Computed values

RPBE predicts that a (001) slab of tetragonal ErRuSi in P4/nmm has an adsorption energy of whole N2 in RPBE of -0.33 eV.
VASP (PBEsol with hybrid band edges) gives GaP doped to 10^16.8 cm⁻³ with zinc, grown at 850 °C in 10^−2 bar of hydrogen with the anion chemical potential a fraction 0.25 of the way from the anion-poor to the anion-rich limit, and subsequently annealed at 500 °C a log10 of the holes per cm³ of 16.78, a log10 of the solubility per cm³ of 19.10 and a supersaturation of -0.946 eV.
r²SCAN+rVV10 predicts that trigonal CaMg2Bi2 in P-3m1 has a density of 5.66 g/cm³, an energy above competing phases of -93 meV/atom and a cohesive energy of 2.89 eV/atom. In the lab, it shows a density of 5.8 g/cm³ (Al2CaSi2 type, direct density measurement).
RPBE harmonic vibrations gives Pd3In on Rh(111) at 170 °C and +1.5% strain a M-CO stretch of atop CO of 408 cm⁻¹.